Crystal & Symmetry & Case & Method & Remark & Result \\
\hline
trigonal Co$_{3}$Ni$_{2}$Cu$_{5}$ & P3m1 & - & PBEsol+DMFT & - & largest lasting moment of a d shell in the paramagnet 1.005 μB; largest instantaneous moment of a d shell 1.677 μB \\
trigonal diiron silicide & P$\bar{3}$m1 & Ir$_{Fe}$ defect (next to 2 Fe and 6 Si), sublattice concentration 1/24 & PBEsol+DMFT & - & largest lasting moment of a d shell in the paramagnet 2.325 μB; largest instantaneous moment of a d shell 2.591 μB \\
orthorhombic Nb$_{2}$WTiO$_{8}$ & Cmmm & (010) surface, 6.9 Å thick layer & PBEsol+DMFT & - & largest lasting moment of a d shell in the paramagnet 0.221 μB; largest instantaneous moment of a d shell 1.444 μB; mass enhancement of the quasiparticles 1.186 \\
MnCoGe & P63/mmc & - & PBEsol+DMFT & - & largest lasting moment of a d shell in the paramagnet 2.750 μB; largest instantaneous moment of a d shell 3.094 μB \\
rhombohedral Ta$_{2}$Co$_{3}$Au$_{2}$ & R$\bar{3}$m & V$_{Au}^{0}$ defect, cell size N$_{atoms}$ = 28 & PBEsol+DMFT & - & largest lasting moment of a d shell in the paramagnet 0.621 μB; largest instantaneous moment of a d shell 1.539 μB \\
Sc3Fe4Ge2Si2 & Immm & neutral Sc vacancy (6-fold site), 33-atom cell & PBEsol+DMFT & not the ground state & largest lasting moment of a d shell in the paramagnet 1.220 μB; largest instantaneous moment of a d shell 2.057 μB \\
monoclinic Sc$_{2}$V$_{2}$O$_{7}$ & C2/m & (010) surface, 4.4 Å thick layer & PBEsol+DMFT & - & largest lasting moment of a d shell in the paramagnet 0.805 μB; largest instantaneous moment of a d shell 1.605 μB; mass enhancement of the quasiparticles 2.459 \\
gamma′-tetracobalt nitride & - & Mg$_{Co}$ defect (12-fold site), Mg doping level: 3.12% & PBEsol+DMFT & - & largest lasting moment of a d shell in the paramagnet 1.747 μB; largest instantaneous moment of a d shell 1.920 μB \\
tetragonal Hf$_{3}$TiN$_{4}$ & P4/mmm & V$_{N}^{0}$ defect (next to 2 Hf and 4 Ti), cell size N$_{atoms}$ = 32 & PBEsol+DMFT & - & largest lasting moment of a d shell in the paramagnet 0.141 μB; largest instantaneous moment of a d shell 1.489 μB \\
orthorhombic K$_{2}$CuPbN$_{6}$O$_{12}$ & Fmmm & V$_{O}^{0}$ defect, cell size N$_{atoms}$ = 44 & PBEsol+DMFT & doubtful: the result may have an error that comes from the set-up or the analysis & largest lasting moment of a d shell in the paramagnet 0.002 μB; largest instantaneous moment of a d shell 0.224 μB \\
tetragonal La$_{2}$PdZnAs$_{2}$O$_{2}$ & P$\bar{4}$m2 & - & PBEsol+DMFT & - & largest lasting moment of a d shell in the paramagnet 0.056 μB; largest instantaneous moment of a d shell 0.766 μB \\
monoclinic CrRh$_{2}$Te$_{4}$ & C2/m & (001) surface, 17.8 Å thick layer & PBEsol+DMFT & - & largest lasting moment of a d shell in the paramagnet 3.468 μB; largest instantaneous moment of a d shell 3.688 μB \\
NbMnRuIr & F-43m & neutral Ir-on-Ru antisite, 32-atom cell & PBEsol+DMFT & - & largest lasting moment of a d shell in the paramagnet 3.909 μB; largest instantaneous moment of a d shell 4.016 μB \\
cubic ScRhNi$_{4}$ & F$\bar{4}$3m & - & PBEsol+DMFT & - & largest lasting moment of a d shell in the paramagnet 0.231 μB; largest instantaneous moment of a d shell 1.203 μB \\
MnBiS2Br & C2/m & - & PBEsol+DMFT & not the ground state & largest lasting moment of a d shell in the paramagnet 4.838 μB; largest instantaneous moment of a d shell 4.855 μB \\
MnCaCl4 & P2/m & - & PBEsol+DMFT & - & largest lasting moment of a d shell in the paramagnet 4.877 μB; largest instantaneous moment of a d shell 4.889 μB \\
tetragonal dicobalt boride & I4/mcm & - & PBEsol+DMFT & - & largest lasting moment of a d shell in the paramagnet 0.436 μB; largest instantaneous moment of a d shell 1.484 μB \\
orthorhombic ScZnRhO$_{4}$ & Imma & V$_{Zn}^{0}$ defect, cell size N$_{atoms}$ = 28 & PBEsol+DMFT & - & largest lasting moment of a d shell in the paramagnet 0.603 μB; largest instantaneous moment of a d shell 1.399 μB \\
orthorhombic TiWRu$_{6}$Al$_{4}$ & Pmmm & - & PBEsol+DMFT & - & largest lasting moment of a d shell in the paramagnet 0.071 μB; largest instantaneous moment of a d shell 1.523 μB; mass enhancement of the quasiparticles 1.117 \\
hexagonal trivanadium tetrasulfide & P6$_{3}$/m & - & PBEsol+DMFT & - & largest lasting moment of a d shell in the paramagnet 0.392 μB; largest instantaneous moment of a d shell 1.866 μB; mass enhancement of the quasiparticles 1.449 \\
hexagonal La$_{3}$Rh$_{2}$NiSn$_{3}$ & P$\bar{6}$2m & (10$\bar{1}$0) surface, 19.4 Å thick layer & PBEsol+DMFT & - & largest lasting moment of a d shell in the paramagnet 0.054 μB; largest instantaneous moment of a d shell 1.175 μB; mass enhancement of the quasiparticles 1.065 \\
monoclinic LaMnF$_{5}$ & C2/c & Sc$_{La}$ defect, sublattice concentration 1/4 & PBEsol+DMFT & not the ground state & largest lasting moment of a d shell in the paramagnet 4.914 μB; largest instantaneous moment of a d shell 4.922 μB \\
Y2Ni2Te & P-6m2 & - & PBEsol+DMFT & - & largest lasting moment of a d shell in the paramagnet 0.112 μB; largest instantaneous moment of a d shell 1.008 μB; mass enhancement of the quasiparticles 1.235 \\
FeIr3 & Pm-3m & Pt substituting for Ir, 16.7% Pt & PBEsol+DMFT & - & largest lasting moment of a d shell in the paramagnet 1.532 μB; largest instantaneous moment of a d shell 2.291 μB \\
cubic Ba$_{2}$NiSbO$_{6}$ & Fm$\bar{3}$m & Si$_{Sb}$ defect, sublattice concentration 1/4 & PBEsol+DMFT & - & largest lasting moment of a d shell in the paramagnet 0.494 μB; largest instantaneous moment of a d shell 1.354 μB \\
tetragonal YCoRuGe$_{2}$ & I$\bar{4}$m2 & (100) surface, 6.1 Å thick layer & PBEsol+DMFT & - & largest lasting moment of a d shell in the paramagnet 0.469 μB; largest instantaneous moment of a d shell 1.470 μB; mass enhancement of the quasiparticles 1.368 \\
tetragonal SrLaRu$_{2}$Si$_{2}$ & P4mm & - & PBEsol+DMFT & - & largest lasting moment of a d shell in the paramagnet 0.064 μB; largest instantaneous moment of a d shell 1.420 μB \\
Fe$_{8}$N & - & film with its surfaces parallel to the (101) planes, approx. thickness 8 Å, Mn instead of the outermost Fe & PBEsol+DMFT & - & largest lasting moment of a d shell in the paramagnet 3.524 μB; largest instantaneous moment of a d shell 3.692 μB \\
monoclinic V$_{2}$Sn$_{2}$S$_{5}$Se$_{3}$ & Pm & Pb$_{Sn}$ defect (next to 3 S and 3 Se), sublattice concentration 1/4 & PBEsol+DMFT & doubtful: the cells may differ in a second way, such as a distortion that only some of them made, so their differences needn't come from the stated change & largest lasting moment of a d shell in the paramagnet 1.020 μB; largest instantaneous moment of a d shell 1.984 μB \\
tetragonal LaRhBN & P4/nmm & - & PBEsol+DMFT & - & largest lasting moment of a d shell in the paramagnet 0.030 μB; largest instantaneous moment of a d shell 1.222 μB; mass enhancement of the quasiparticles 1.024 \\
orthorhombic Pd$_{3}$S & Cmcm & - & PBEsol+DMFT & - & largest lasting moment of a d shell in the paramagnet 0.027 μB; largest instantaneous moment of a d shell 0.756 μB \\
rhombohedral BaMoF$_{6}$ & R$\bar{3}$ & - & PBEsol+DMFT & - & largest lasting moment of a d shell in the paramagnet 1.866 μB; largest instantaneous moment of a d shell 2.094 μB \\